{"compound": "rhombohedral cadmium sulphide", "space_group": "R3m, no. 160", "method": "r2SCAN+rVV10", "dE_g/dP [meV/GPa]": 37.2, "calculated dE_g/d ln V [eV]": -2.34, "calculated volume deformation potential of the minimum direct band gap [eV]": -2.34, "K [GPa]": 63.0, "experiment": "CdS (wurtzite, P63mc): pressure slope of the gap 45 meV/GPa (direct gap), bulk modulus 62 GPa (298 K)"}
{"compound": "tetragonal CZTS", "space_group": "P4̄2m, no. 111", "method": "r2SCAN", "magnitude of the S quadrupole coupling constant [MHz]": 18.4, "highest NQR transition frequency for S [MHz]": 9.37}